DFT results

In2Al5Sb7 [No. 119], neutral antisite antimony on the indium sublattice, 28-atom cell, chemical potentials of the pure elements / SevenNet-0 (machine-learned potential) / defect formation enthalpy ΔHf 0.76 eV
BeCdGe2As4 [No. 82], neutral antisite germanium on the arsenic sublattice, 32-atom cell, chemical potentials of the pure elements / r2SCAN+rVV10 (remark: doubtful: it includes the strain energy of another functional's geometry) / defect formation enthalpy ΔHf 1.04 eV
KBiS2 [P-3m1], neutral Bi-on-S antisite, 36-atom cell, from the pure elements / r²SCAN / defect formation enthalpy ΔHf 3.04 eV
Hf2SnGeO8 [No. 12], neutral hafnium monovacancy, 36-atom cell, chemical potentials of the pure elements / LAK (remark: doubtful: it includes the strain energy of another functional's geometry) / defect formation enthalpy ΔHf 17.45 eV